DFT results

A Co substitutional on Al in 2H-AlN (charge 0, spin 2, about Cs symmetry, nucleus: N with 3 Al at 1.88 Å and 1 Co at 1.96 Å, 1.96 Å from the atom with the most spin) was studied in PBEsol on HSE06 geometries (remark: not a gapped ground state in this method), where its a_iso(¹⁴N) equals 5.07 MHz, its ¹⁴N dipolar HFCC A_dip (A∥ = A_iso + 2A_dip) equals 1.43 MHz, its C_Q(¹⁴N) equals 0.77 MHz and its spin-up minus spin-down electron count in the atom's Voronoi cell equals 0.225 electrons. Within r2SCAN ΔSCF on r2SCAN+rVV10 geometries, a C atom (in a molecule with no bond to the surface; bonded to N and 3 C; one of 2 alike) of intact adsorbed W(NtBu)2(NMe2)2 on (0001)-oriented β-Si3N4 with surface concentrations of 6.0 × 10¹⁴ NH2/cm² and 6.0 × 10¹⁴ NH/cm² (surface coverage 0.67 nm⁻²) (remark: its lab check passed, but had no case like this) is found to have a C 1s core ionization energy (relative to the vacuum level of the surface with no adsorbate, calibrated using one experimental peak) of 290.22 eV. The recoil ejection of OH from the surface of monoclinic-phase HfO2 (-111), bare, then loaded with HBr at 0.8 per square nanometre (7.527 eV of recoil energy imparted along the outward normal to the entire OH moiety, attached via 2 O–Hf bonds with its O lying 1.11 Å beneath the topmost atom, 1.31 nm² simulation cell, 0 K, single run) was studied in r2SCAN molecular dynamics, where its force on OH at 5.97 fs (positive back toward the surface) equals 3.45 eV/Å, its force on OH at 12.69 fs (positive back toward the surface) equals 3.41 eV/Å, its force on OH at 20.54 fs (positive back toward the surface) equals 2.51 eV/Å, its force on OH at 29.46 fs (positive back toward the surface) equals 1.76 eV/Å, its force on OH at 41.46 fs (positive back toward the surface) equals 0.87 eV/Å and its force on OH at 54.62 fs (positive back toward the surface) equals 0.56 eV/Å. interstitial oxygen in amorphous InGaZnO4 quenched at 3 K/ps (at a site where it rests at charge 0 as a peroxide ion, with O bonded to Zn at 2.08 Å, Ga at 2.20 Å, Zn at 2.21 Å, and O bonded to Ga at 1.93 Å, In at 2.20 Å, Fermi level at the conduction band minimum, against ½O2) was studied in DFT-r2SCAN (remark: a learned potential made the glass; not checked against measurements, and a related check on crystals missed; one site in one model; includes a lasting rearrangement of the glass), where its charged-state formation energy (q = -2) equals -1.32 eV.